We ran HSE12 on AuHf4GeN2 (No. 187) and found that its electronic DOS in a window of about ±0.4 eV centered on the Fermi energy is 0.293 states/eV per atom.
We ran PBEsol on Al3PAs2 (No. 5) and found that its K_0 is 77 GPa.
We ran optB88-vdW on N-site Cl (next to 6 Hf) in ZrHf3CN2 (No. 160) (1 out of 8) and found that its electronic DOS in a window of about ±0.4 eV centered on the Fermi energy is 0.418 states/eV per atom.
We ran rVV10 on a 2D slab of dibismuth tritelluride (No. 62) (2 layers thick) (remark: doubtful) and found that its m_e* is 0.15 m0.
We ran r²SCAN on a (110) slab of HgAg2GeS2Se2 (No. 42) (d_slab = 11.5 Å) and found that its calculated bandgap is 1.12 eV.
We ran rev-vdW-DF2+U on Bi-site Fe (3-fold site) in laitakarite (Bi4Se3) (No. 166) (Fe doping level: 25%) (remark: doubtful: the moment doesn't fit the electron count, so bands are partly filled on this k-mesh) and found that its net μ_spin per cell is 3.42 μB and its maximum local spin moment is 3.296 μB.
When InCa4Sb (No. 123) is calculated with PET-MAD-S 1.6 (machine-learned potential), the K_0 is 32 GPa.
We ran r2SCAN+D3(BJ) on vanadium-site Ga (next to 6 Se) in V2Hf3Se9Te (No. 156) (1 out of 6) and found that its electronic DOS in a window of about ±0.4 eV centered on the Fermi energy is 0.256 states/eV per atom, its DOS spin polarization near E_F is 65.49 %, its net μ_spin per cell is 4.492 μB and its maximum local spin moment is 1.513 μB.